DFT results

[ωB97X-D3(BJ)] gaseous SiFBr2I, name: dibromofluoroiodosilane: Si–F separation = 1.585 angstrom, r(Si-Br) (center to ligand) = 2.178 angstrom, Si–I separation = 2.383 angstrom, ∠Br–Si–Br = 110 °, angle subtended at Si by Br and F = 108 °, angle subtended at Si by Br and I = 111 °
[ωB97X-D3(BJ)] gaseous TeOBr⁻, singlet, anion of: bromooxotellurium (remark: a ground state's spin is unsure): Te–O separation = 1.839 angstrom, Te–Br separation = 2.623 angstrom, angle subtended at Te by Br and O = 105 °
[HSE06 + Boltzmann transport with a constant mean free path] Nb5Si3B in P63/mcm, at the r2SCAN equilibrium geometry (remark: the same calculation in r2SCAN missed its lab check; the mean Hall coefficient's sign depends on the scattering that is assumed): ordinary low-field Hall coefficient RH for B ∥ a at 295 K (negative for electrons) = -0.953 ×10⁻¹⁰ m³/C, RH (ordinary, B → 0, B ∥ c, T = 295 K, negative if electron-like) = 4.62 ×10⁻¹⁰ m³/C, ordinary ⟨RH⟩ (295 K, B → 0, orientation average) = 0.904 ×10⁻¹⁰ m³/C
[ωB97M-V//ωB97X-D3(BJ)] gas-phase dissociation TiCpH2⁺ (rearranged) → TiCpH + H⁺ (remark: not checked against measurements): 0 K dissociation energy = 9.51 eV
[r²SCAN+rVV10] bixbyite-type In2O3(111) prefluorinated with 3.4 F/nm² in bridge sites, after uptake of 1.1 HF/nm², 1.78 nm² surface cell (remark: a rebuilt layer, which a real surface needn't reach): ΔE_vac vs. the unmodified surface (referenced to the potential deep in the slab) = -0.03 eV
[RPBE] the Σ21 (4-21)[11-2] symmetric tilt grain boundary in CsCl-type RuAl (remark: not checked against measurements): grain boundary energy = 1.518 J/m^2
[RPBE//r²SCAN+rVV10] bare TiN(100), reaction SiMe3(NHSiMe3) → hmds* + H* (by N-H scission, with the H going to the surface's N; SiMe3(NHSiMe3) = hexamethyldisilazane), 1.16 nm² cell (remark: r2SCAN+rVV10 missed its lab check on barriers): ETS − EIS, with the adsorbed state as initial state (IS) = 1.45 eV, apparent activation energy relative to the separated reactants = 2.25 eV
[rev-vdW-DF2] the reaction COH* → CO* + H* on Al/Ir-terminated IrAl(110) (remark: the saddle is mainly another motion than the bond's breaking): O–H distance in the transition state, breaking bond = 1.00 angstrom, magnitude of the TS imaginary frequency with the slab atoms held fixed = 133 cm-1, net atomic Bader charges summed over the adsorbate in the transition state = -0.09 e, ZPE correction to the forward barrier = -0.05 eV
[DFT-r2SCAN] amorphous InGaZnO4 generated with a cooling rate of 270 K/ps, O atom (bonded to 4 In; 3.51 Å from the defect) at an O vacancy (charge 0; the missing O was bonded to 3 In and 1 Ga; nearest metals In at 1.5 Å, In at 2.1 Å, In at 2.4 Å, Ga at 2.8 Å and In at 3.7 Å) (remark: such values missed their lab check; a learned potential made the glass): C_Q(¹⁷O) = -2.17 MHz, electric field gradient asymmetry parameter = 0.48
[LAK] rock-salt YS in Fm-3m (remark: not checked against measurements): Fermi surface area (both spin channels included) = 30.6 Å⁻², mean Fermi velocity vF = 9.67 ×10⁵ m/s, density of states at the Fermi level = 0.450 states/(eV atom)
[HSE06-D3(BJ)//r²SCAN+rVV10] hydroxylated monoclinic HfO2(-111) surface with terminal and bridging OH densities of 2.3 and 2.3 nm⁻², respectively, reaction O-H* + Hf(MeCp)2Me(OMe) → O-Hf(MeCp)2Me* + MeOH (first ligand exchange), 1.31 nm² surface cell (remark: not checked against measurements): adsorption energy of the reactant before it reacts (negative values mean binding) = -1.85 eV, overall reaction energy, from separated reactants to separated products = -1.32 eV, ΔE_rxn from the separated reactants to the adsorbed products, prior to desorption = -1.54 eV, energy required to desorb the gaseous product = 0.22 eV
[r²SCAN+rVV10//rev-vdW-DF2] the reaction Mo(C6H6)(NH3)* → Mo(C6H6)(NH2)* + H* on Mo/N-terminated β-Mo2N(001) (remark: this method puts whole depositions too far uphill; close to its periodic image, so may depend on the cell's size): reaction energy at infinite separation of the adsorbed species = -0.60 eV
[r²SCAN+rVV10] one Mo atom on free-standing monolayer 1H-MoS2 with a vacancy of one Mo and three of its S neighbours (cut from the upper face) (remark: this method missed its lab check; a lower path may be missing): energy at the penetration transition state, referenced to the free atom = -5.42 eV, relative energy of the pass-through transition state (zero: Mo atom in its bulk) = 0.57 eV, transition-state energy for passing through the sheet, relative to an adatom on the pristine sheet = -4.24 eV
[RPBE on rescaled rev-vdW-DF2 geometries] single W dopant replacing a host atom 4.1 Å under the Cu(111) surface (remark: the same calculation in rev-vdW-DF2 missed its lab check on pure metals): ΔE_sub (W from W(s), Cu to Cu(s)) = 2.14 eV
[scalar-relativistic MP2] Zr + Xe system (two neutral atoms in free space), pair energy minus the sum of the isolated-atom energies, lowest state found (remark: not checked against measurements): two-body interaction energy at 1.4 Å separation = 65.18 eV, two-body interaction energy at 1.5 Å separation = 45.32 eV, two-body interaction energy at 1.6 Å separation = 31.68 eV, two-body interaction energy at 1.8 Å separation = 15.66 eV, two-body interaction energy at 2 Å separation = 7.535 eV, two-body interaction energy at 2.2 Å separation = 3.710 eV
[DFT-r2SCAN] amorphous In-Ga-Zn oxide (In:Ga:Zn = 3:1:1), O atom (bonded to 3 In; 1.87 Å from the defect) at interstitial H (charge +1; as a hydroxyl; nearest metals In at 2.5 Å, Ga at 2.6 Å, In at 2.7 Å, In at 2.7 Å and In at 2.8 Å) (remark: such values missed their lab check; a learned potential made the glass): C_Q(¹⁷O) = 4.95 MHz, electric field gradient asymmetry parameter = 0.59
[r²SCAN on HSE06 geometries] cubic diamond (C), Cu substitutional, charge +1, spin 1, about C3v symmetry, nucleus: C with 4 C at 1.52 to 1.55 Å and 1 Cu at 2.48 Å, 2.48 Å from the atom with the most spin, mean of 3 alike (remark: in a test radical the isotropic part was over 25% off the all-electron value): ¹³C isotropic hyperfine parameter a_iso = -6.45 MHz, dipolar part of the ¹³C hyperfine interaction, (A∥ − A_iso)/2 = 0.86 MHz
[r²SCAN ΔSCF] amorphous In-Zn oxide (In:Zn = 1:2), O atom (neighbours Zn at 1.90 Å (which has 4 O), Zn at 1.91 Å (4 O), Zn at 1.93 Å (3 O); 3.62 Å from the defect) at an O vacancy holding one H (charge -1; as H on metal; the missing O was bonded to 1 In and 3 Zn; nearest metals In at 1.9 Å, Zn at 1.9 Å, Zn at 2.3 Å, Zn at 2.4 Å and Zn at 3.6 Å) (remark: not checked against measurements; a learned potential made the glass; it may ionize in a larger cell; metals trap two of the electrons, and in HSE06 such forms are almost never as stable as charge +1; without the cell's charged background, about 0.2 eV higher per unit of positive charge): XPS chemical shift ΔEb of the O 1s level relative to its mean in the defect-free film = -0.98 eV
[RPBE on r²SCAN+rVV10 geometries] one Sb atom on free-standing monolayer 1H-WS2 with O in place of one S of the upper face (remark: the same calculation in r2SCAN+rVV10 missed its lab check): binding energy at the global-minimum site with respect to the free atom, positive if bound = -0.13 eV, energy at the penetration transition state, referenced to the free atom = 7.89 eV, energy at the most stable site relative to an adatom on the pristine sheet = 0.04 eV, transition-state energy for passing through the sheet, relative to an adatom on the pristine sheet = 7.80 eV
[r²SCAN+rVV10] clean MgO(100), etch step *Mg + *OH + HCl(g) → *Mg-Cl + H2O(g) (HCl turning OH into H2O; once the site has reacted with 1 HCl), 1.41 nm² surface cell: position of the slab's highest occupied electronic level after the step and loss of any gaseous product (vacuum level set to zero) = -5.97 eV, vacuum-aligned lowest unoccupied level of the product slab, free of gaseous products = -2.60 eV, post-reaction outward dipole of the simulation cell minus that of the pre-reaction surface (any gas-phase product excluded) = -0.33 e Å
[HSE06//r²SCAN+rVV10] Si0.5Ge0.5(100), with OH on each dimer's Si and H on its Ge, on alternate sides of the row, after replacing 0.8 OH per nm² by F, 1.23 nm² surface cell (remark: one random arrangement of the alloy; r2SCAN+rVV10 missed its lab check on level shifts): E_HOMO of the slab's top half (vs. vacuum level) = -5.15 eV, conduction band minimum of the slab's upper half relative to vacuum = -3.44 eV
[LAK on r²SCAN geometries] 3C-SiC (space group F-43m) with 0.926% of the C atoms replaced by P (4.5×10²⁰ cm⁻³), non-SOC calculation, ordered array of neutral impurities, host at its undoped r2SCAN lattice constants (remark: not checked against measurements): electron–dopant scattering potential (rms matrix element × cell volume) for states 1.44 Å⁻¹ apart and 0.00 eV from the band edge = 82 eV Å³
[r²SCAN ΔSCF on r²SCAN+rVV10 geometries] bare Ir(111), C atom (bonded to H, 2 C and Ru, and to Ir of the surface) of intact adsorbed Ru(EtCp)2, coverage 0.98 per nm² (remark: its lab check passed, but had no case like this; partly dissociated, with a bond stretched by over 18%; at best metastable, as a reacted form is lower): C 1s core-electron binding energy (CEBE) from EF on a scale anchored to one measured line = 285.04 eV
[optB88-vdW//r²SCAN+rVV10] unpassivated (010)-oriented NiSi (Pnma axes, with b the smallest lattice constant), reaction MoCl5 → MoCl4* + Cl* at a full inhibitor layer of aniline (bound by aniline → C6H6N* + H*; 2.7 per nm²), 1.13 nm² supercell (remark: not checked against measurements; an unconfirmed saddle; the slab has a lower form): apparent activation energy relative to the separated reactants = -1.99 eV, ETS − EIS, with the adsorbed state as initial state (IS) = 0.32 eV